compound & space group & system & theory & remark & result \\
\hline
oxygen vacancy near the interface of germanium (001) with SiO2 & - & site with 2 bonded Ge neighbours, 0.4 Å into Ge from interface 2 & HSE06 hybrid DFT & one site in one model; one charge is only metastable; this method missed its lab check & 0/-1 trap level above the germanium valence band edge 1.83 eV; E_CBM(Ge) − ε(0/-1) -1.17 eV; (0/-1) charge transition level above the VBM of amorphous SiO2 5.60 eV; (0/-1) charge transition level below the CBM of amorphous SiO2 1.88 eV; 0/-2 trap level above the germanium valence band edge 1.15 eV; E_CBM(Ge) − ε(0/-2) -0.48 eV \\
InSb (F-43m) with Sn on 6.25% of the In sites (9.0×10²⁰ cm⁻³) & - & periodic array of neutral dopants, at the undoped r2SCAN+rVV10 lattice, no spin-orbit coupling & LAK on r2SCAN geometries & the same calculation in HSE06 missed its lab check & computed change in Eg with doping (host-like valence edge to host-like conduction edge) -0.119 eV \\
dissociation of adsorbed Si2H6 into adsorbed SiH3SiH2 and H on the I-covered, Si-terminated TaSi2(10-12) surface (6.5 I nm⁻²) & - & surface cell area 1.53 nm² & optB88-vdW//rev-vdW-DF2 & the same calculation in rev-vdW-DF2 missed its lab check on clean surfaces' barriers; the surface itself rearranges; the layer rearranges into a higher form than its reference, and a lower one may exist; the search may have missed a lower arrangement of the layer; it binds differently on the clean surface; the clean surface's value is doubtful & ETS(covered) − ETS(clean), both relative to the gas phase 1.94 eV \\
vacuum-separated ZrO2 (-111) slab containing 6 cation layers and constructed from the monoclinic structure (space group P21/c) & - & clean surfaces, 1 Mg substituting for Zr and 1 O vacancy per 44 Å² cell, dopants in the subsurface (second) cation layer & PBEsol on r2SCAN+rVV10 geometries & the same calculation in r2SCAN+rVV10 missed its lab check; includes a move of the O vacancy to the surface & segregation energy relative to the film centre, negative if favourable -0.670 eV per Mg \\
alpha-Al2O3 & - & In(Al) defect, total spin moment of 0 μB in the 0 charge state and 1 μB in the -1 charge state & HSE06 + one-dimensional multiphonon theory & one charge is never the lowest (negative U); from an extrapolated curve; such values missed their lab check badly, and real capture can be far faster & direct nonradiative multiphonon electron capture cross section at T = 300 K, initial charge state 0 5.7e-15 cm²; direct nonradiative multiphonon electron capture cross section at T = 150 K, initial charge state 0 2.7e-15 cm²; direct nonradiative multiphonon electron capture cross section at T = 450 K, initial charge state 0 9.7e-15 cm²; direct multiphonon rate coefficient for electron capture at T = 300 K into the defect with initial charge q = 0 1.1e-07 cm³/s; apparent activation energy for thermally activated electron capture, from σn(T) near 300 K, capture at charge 0 0.04 eV \\
R3m-structured InGaZnO4 with 7.7×10²⁰ Sn atoms per cubic centimeter in place of 6.25% of its Zn atoms & - & layered Ga/Zn ordering, periodically repeated neutral impurities, r2SCAN lattice of the pure host crystal, spin-orbit coupling not included & LAK on r2SCAN geometries & the same calculation in HSE06 missed its lab check & optical effective mass of electrons m*_opt 0.504 m_0; Drude plasma frequency 2.05 eV \\
GaAs(100)-(2×2), ending in As dimers with one H each & - & C atom (in C5H16NSi, which has no bond to the surface; bonded to 3 H and Si; C-Si 1.86 Å) of reacted SiMe3(NMe2) (turned into C5H16NSi (with H from the slab, with no bond to the surface)), coverage 0.78 per nm² & r2SCAN on r2SCAN+rVV10 geometries & other products may be lower & Bader charge on C in the ground state -0.69 e; q_Bader(C) with the core hole (hole charge included) -1.40 e; Bader electron gain ΔN of the adsorbate in response to core ionization (overestimates the transferred charge) 0.13 \\
GaP(001) in its 2×4 mixed-dimer structure, otherwise bare & - & reaction AsH3(g) + Cl* → AsH2* + HCl(g) (exchange with a surface group; the molecule's H atom bonds to the surface group's Cl atom, and the rest of the molecule stays on the surface) at a surface Ga atom, one P neighbour carrying H, 2.36 nm² slab cell & r2SCAN+rVV10 & not checked against measurements; the barrier may be largely the molecule's release from another site & E_act (adsorbed reactants → TS) 1.21 eV; saddle-point energy relative to the reactant asymptote 0.35 eV; reverse barrier (from the adsorbed state) 1.29 eV; overall energy barrier including desorption (largest rise from any state to a subsequent one) 1.49 eV \\
beta-Si3N4 & P63/m & Si on N's site next to Si on N's site, charge -1, spin 1/2, on the N site with 3 Si at a mean 1.73 Å and the N site with 3 Si at a mean 1.73 Å, about C1 symmetry, nucleus: Si with 4 N at 1.72 to 1.80 Å, 2.7 Å from the atom with the most spin & PBEsol on HSE06 geometries & this charge is never the stable one & Voronoi spin population of the atom 0.137 electrons \\
reaction Mo(CH2CHCH2)Cp(CO)2* → Mo(CH2CCH2)Cp(CO)2* + H* on Mo(321) precovered with 10.8 O per nm² & - & surface cell area 1.67 nm² & RPBE//rev-vdW-DF2 & - & saddle-point energy with respect to the gaseous reactant 2.10 eV \\
reaction of the Cl⁻ anion with In(OH)2(H2O)–OIn(OH)2(H2O) (model compound for In2O3) that cleaves the In–O linkage in water & - & 1 M etchant, 3 more waters treated explicitly, bond from the metal to the incoming group forms first & ωB97M-V/C-PCM//B3LYP-D4 & this method missed its lab check; includes the metal's uptake of water; the metal may hold too few waters; forms with a further bridge, which can be much lower, were left out & relative Gibbs energy of the pre-reactive complex (25 °C, separated reactants as zero) -60.4 kJ mol⁻¹; Gibbs free energy of the first transition state (In-Cl bond formation) relative to the separated reactants at 25 °C -52.8 kJ mol⁻¹; ΔG(INT) relative to isolated reactants (bond unbroken, new metal-bound group other than H₂O, T = 25 °C) -87.4 kJ mol⁻¹; Gibbs free energy of TS2 (In–O bond cleavage) relative to the separated reactants at 25 °C -46.2 kJ mol⁻¹ \\
amorphous In-Zn oxide (In:Zn = 1:3) & - & In atom (with a share of the trapped electrons; neighbours O at 2.14, 2.18, 2.26 and 2.41 Å; nearest metal In at 2.93 Å; 2.09 Å from the defect) at an O vacancy (charge 0; the missing O was bonded to 2 In and 1 Zn; nearest metals In at 2.0 Å, In at 2.1 Å, Zn at 2.6 Å, Zn at 2.8 Å and Zn at 3.4 Å) & r2SCAN ΔSCF & not checked against measurements; a learned potential made the glass; it may ionize in a larger cell & In 3d core-level binding energy shift relative to the In average in the defect-free film -0.49 eV \\
monoclinic HfO2 & P21/c & Mg on Hf's site next to Nb on Hf's site, charge -2, spin 1/2, about C1 symmetry, nucleus: Nb with 7 O at 1.92 to 2.31 Å, part of the defect and with the most spin & HSE06 hybrid DFT & transition-metal guests' couplings missed their lab check; much of the isotropic part may be the PAW potential's error; the PAW potential put a test molecule's isotropic part far off; the orbital term is left out, and may be large & principal component of A(⁹³Nb) with the smallest absolute value -28.4 MHz; intermediate-magnitude ⁹³Nb A-tensor eigenvalue -347 MHz; largest-magnitude ⁹³Nb A-tensor eigenvalue -378 MHz; core-polarization contribution to the ⁹³Nb isotropic hyperfine coupling constant -49.3 MHz \\
P21/c HfO2 with S substituting for 3.12% of the anions & - & Hf32O62S2 supercell, cell shape and volume relaxed to zero stress & DFT-LDA & not checked against measurements & total energy difference with respect to the polar Pca2_1 polymorph -55.7 meV per formula unit \\
alpha-quartz SiO2 & P3221 & Ga on Si's site next to Mg on Si's site, charge -1 & r2SCAN meta-GGA & such values missed their lab check & O 1s BE(defective) − BE(pristine), initial state only, single atom, higher-valued of 2 kinds of site at 3.1 Å from the defect centre -1.40 eV; defect-induced change in the 2p binding energy of one silicon atom 3.5 Å from the center of the defect (initial-state model, relative to the perfect crystal) -1.14 eV; defect-induced change in the 1s binding energy of one oxygen atom 3.5 Å from the center of the defect (initial-state model, relative to the perfect crystal) -0.44 eV; defect-induced change in the 2p binding energy of one silicon atom 3.8 Å from the center of the defect (initial-state model, relative to the perfect crystal) -0.89 eV; silicon 2p initial-state core-level shift (CLS) in binding energy with respect to the pristine crystal, for the one atom with the lower value among 2 inequivalent types 3.9 Å from the center of the defect -1.62 eV; Si 2p BE(defective) − BE(pristine), initial state only, single atom, higher-valued of 2 kinds of site at 3.9 Å from the defect centre -1.05 eV \\
Ta2C & P-3m1 & In(i) defect & optB86b-vdW on r2SCAN geometries & not checked against measurements; it pushes an atom of C off its site & In defect formation energy (reference: elemental bulk In) 8.37 eV \\
amorphous GaZnO_x (Ga/Zn = 2/1) & - & Ga atom (neighbours O at 1.87, 1.90, 1.90, 1.94 and 2.03 Å; nearest metal Ga at 2.88 Å), quenched sample no. 8, free of defects & LAK ΔSCF on r2SCAN geometries & not checked against measurements; a learned potential made the glass & Ga 2p core-level binding energy shift relative to the Ga average in the defect-free film -0.29 eV \\
vapor-phase conversion of Co(CH2CHCH2)(CO)3 to Co(CH3N(CH3)NH)(CO)3 by protonolysis with (CH3)2NNH2 (byproduct CH3CHCH2) & - & - & PW6B95-D3(BJ)//ωB97X-D3(BJ) & the same calculation in ωB97M-V missed its lab check on activation energies & enthalpy barrier at 298 K with respect to the free reactants on the singlet potential energy surface 94.3 kJ mol⁻¹ \\
reaction Ir(MeCp)(chd)* → Ir(chd)* + (MeCp)* on Ir(211) precovered with 7.7 O per nm² & - & 1.82 nm² cell, chd: 1,3-cyclohexadiene & harmonic transition-state theory on RPBE//rev-vdW-DF2 & may be too fast, as any rise to the separated fragments isn't counted & decadic logarithm of the reactive sticking coefficient at 300 °C in the absence of blocking by the layer -17.1 \\
activated complex for carbon diffusion into the aluminum-terminated (110) face of Al3Ti & - & 1.4 × 10¹⁴ C atoms/cm², between the preferred subsurface site in the top 2.15 Å and the preferred site 2.15–5 Å deep & rev-vdW-DF2 & a whole plane shifted sideways, so it may depend on the slab's size & h_C above the clean-surface top atomic plane -4.61 Å; minimum C–Al interatomic distance 1.87 Å; minimum C–Ti interatomic distance 2.21 Å; Bader effective charge of C -2.75 e \\
rutile (TiO2) & - & Fe(Ti) defect, charge -1, spin 5/2, about D2h symmetry, nucleus: Ti with 6 O at 1.90 to 2.05 Å, 3.51 Å from the atom with the most spin, mean of 4 alike & PBEsol on HSE06 geometries & hardly checked against measurements for such a metal & ⁴⁷Ti isotropic hyperfine coupling constant -0.46 MHz; A_dip(⁴⁷Ti) (A∥ = A_iso + 2A_dip) -0.17 MHz \\
InAlP2 & P-4m2 & Si(i) defect & DD-RSH-CAM & a lower state may be missing; the guest may have taken a host atom's site; a charge may not be stable; this method missed its lab check & most positive thermodynamically stable charge state 4 e \\
amorphous InGaO_x (In/Ga = 1/2) & - & O atom (of a hydroxyl; neighbours Ga at 1.87 Å (which has 4 O), Ga at 2.20 Å (5 O), Ga at 2.31 Å (5 O); H at 1.008 Å; 1.01 Å from the defect) at interstitial H (charge +1; as a hydroxyl; nearest metals Ga at 2.2 Å, Ga at 2.4 Å, Ga at 2.7 Å, Ga at 2.7 Å and Ga at 2.8 Å), 1 eV smearing, energy calibration from the experimental ZnO peak position & r2SCAN with half a core hole & not checked against measurements; a learned potential made the glass; includes a lasting rearrangement of the glass & cross section at the 1st of 3 maxima in the O K-edge NEXAFS spectrum 0.94 Mb; σ_peak (O K-edge, 2nd of 3 peaks) 1.53 Mb; σ_peak (O K-edge XAS, peak 3 of 3) 0.54 Mb \\
bare cubic TaN(100), distorted & - & surface Ta atom (bonded to 5 N, and to C of the adsorbate; 0.5 Å below the adsorbate-free surface's top heavy atom; one of 4 alike) beside intact adsorbed MgCp2, coverage 0.65 per nm² & r2SCAN ΔSCF on r2SCAN+rVV10 geometries & its lab check passed, but had no case like this; the thin slab distorts; the surface is metastable, as it has a lower form; partly dissociated, with a bond stretched by over 18%; the slab is probably too thin, so it may be 0.4 eV off & Ta 4f7/2 BE shift from the substrate signal -0.27 eV; initial-state component of the Ta 4f7/2 binding energy shift with respect to the substrate line -0.40 eV; Ta 4f7/2 final-state shift vs. the substrate line 0.13 eV \\
the second intermediate in the aqueous cleavage of the Si-O bond of Si(OSiH3)(OH)F-OSiH3 (a cluster model of SiO2) by H2F3⁻ & - & 3 further explicit waters, etchant at 1 mol/L, associative path; at this point: adduct & B3LYP-D4/C-PCM & - & length of the Si–O bond to the leaving group 1.921 Å \\
Si-Si bond breaking in Si(OH)2-Si by HF2⁻/NH4⁺ in water, edge site, ten-atom Si cage with H termination, (100)-face cluster model & - & associative route in 1 M pre-associated etchant with 3 extra explicit solvent waters & ωB97M-V/C-PCM//B3LYP-D4 & this method missed its lab check & Gibbs free energy of the product complex relative to the separated reactants at 25 °C -78.7 kJ mol⁻¹ \\
abstraction reaction H + Nb(N(CH3)2)5 → Nb(CH3NCH2)(N(CH3)2)4 + H2 (gas phase) & - & - & transition-state theory with Eckart tunneling on ωB97M-V//ωB97X-D3(BJ) & not checked against measurements & high-pressure-limit log₁₀(reaction efficiency per collision) at 100 °C -3.5; high-pressure-limit log₁₀(reaction efficiency per collision) at 200 °C -3.2; high-pressure-limit log₁₀(reaction efficiency per collision) at 300 °C -3.0; high-pressure-limit log₁₀(reaction efficiency per collision) at 400 °C -2.8 \\
bare Cu(111) & - & C atom (in a molecule with no bond to the surface; bonded to 2 H, N and C; one of 3 alike) of intact adsorbed NEt3, coverage 1.14 per nm² & r2SCAN ΔSCF on r2SCAN+rVV10 geometries & not checked against measurements; a charge-transfer final state, so the main line may lie higher & core-level C 1s binding-energy shift (relative to C bonded to 2 H, N and C in gaseous NEt3, after adding the adsorbate-free surface's work function) -0.86 eV; final-state (screening) part of the C 1s shift (relative to C bonded to 2 H, N and C in gaseous NEt3, after adding the adsorbate-free surface's work function) -2.37 eV \\
homogeneous gas-phase protolytic reaction between BBr3 and H2O2 producing BBr2OOH and HBr & - & - & r2SCAN-D4//ωB97X-D3(BJ) & - & enthalpy of reaction at 298 K -63.9 kJ mol⁻¹ \\
Al(C2H5)Br* → AlBr* + C2H5* on aluminum-terminated D0₂₃-phase ZrAl3(110) & - & - & harmonic transition-state theory on rev-vdW-DF2 & this method missed its lab check on barriers & log10 kf(200 °C) in s⁻¹ 7.9; log10 kf(300 °C) in s⁻¹ 8.7; log10 kf(400 °C) in s⁻¹ 9.2; log10 kb (s⁻¹ per site, unit coverages) at 300 °C 12.0 \\
gaseous Mo(SiCl3)Cp2Cl & - & - & ωB97X-D3(BJ) & - & electric dipole magnitude 7.91 D \\
gaseous InHF & - & name: fluorohydridoindium & G0W0@ωB97X-D3(BJ)//ωB97X-D3(BJ) & not checked against measurements & binding energy of occupied level 1, counted from the highest, with levels of like energy grouped 8.8 eV; binding energy of occupied level 2, counted from the highest, with levels of like energy grouped 11.8 eV; binding energy of occupied level 3, counted from the highest, with levels of like energy grouped 12.6 eV; binding energy of occupied level 4, counted from the highest, with levels of like energy grouped 13.0 eV; binding energy of occupied level 5, counted from the highest, with levels of like energy grouped 13.3 eV; binding energy of occupied level 6, counted from the highest, with levels of like energy grouped 14.5 eV \\